Computed values

| compound | space group | system | theory | remark | result |
|---|---|---|---|---|---|
| Y6InBiO2 | No. 225 | - | HSE12 | - | density of electronic states g(E) within roughly 0.4 eV on either side of the Fermi level 0.690 states/eV per atom |
| Pt2InF8 | No. 12 | - | HSE06 hybrid DFT | - | density of electronic states g(E) within roughly 0.4 eV on either side of the Fermi level 0.173 states/eV per atom |
| Ta2TiN3 | No. 190 | - | HSE06 hybrid DFT | - | density of electronic states g(E) within roughly 0.4 eV on either side of the Fermi level 0.190 states/eV per atom |
| MgMnPt2 | No. 47 | at 3 GPa | rSCAN | - | density of electronic states g(E) within roughly 0.4 eV on either side of the Fermi level 0.288 states/eV per atom; largest on-site spin moment 4.081 μB |
| Zr4S2Se5Te | No. 156 | - | BEEF-vdW | - | density of electronic states g(E) within roughly 0.4 eV on either side of the Fermi level 0.238 states/eV per atom |
| Hf2TiV3In2C2 | No. 69 | - | vdW-DF2 | - | density of electronic states g(E) within roughly 0.4 eV on either side of the Fermi level 0.921 states/eV per atom |
| Ir2CoNiCu2Al6 | No. 107 | - | PBEsol+SOC | - | density of electronic states g(E) within roughly 0.4 eV on either side of the Fermi level 0.293 states/eV per atom |
| ScNi2Zn | No. 71 | - | DFT (PBEsol) | doubtful: the average over energy may be far from the value at the Fermi level itself, and can even change the other way | density of electronic states g(E) within roughly 0.4 eV on either side of the Fermi level 0.659 states/eV per atom |